{"compound": "bilayer of ZrSSe (S-Zr-Se from the bottom) on ZrSSe (Se-Zr-S from the bottom) sliding from AcB CaB to AcB AbC stacking", "system": "site letters run upward through the stack, cations lowercase and anions uppercase", "method": "optB86b-vdW", "remark": "the same calculation in r2SCAN+rVV10 missed its lab check; sensitive to the choice of valence shells", "width of a shear domain wall in the Frenkel–Kontorova model [nm]": 4.54}
{"compound": "a bilayer of GaSe-type GaInSe2 (Se-Ga-In-Se from the bottom) on GaSe-type GaInSe2 (Se-In-Ga-Se from the bottom) sliding from AbbA BccB to AbbA CaaC stacking", "system": "sites lettered from the bottom, anions in capitals", "method": "r2SCAN+rVV10", "remark": "this method missed its lab check", "width of a shear domain wall in the Frenkel–Kontorova model [nm]": 3.85}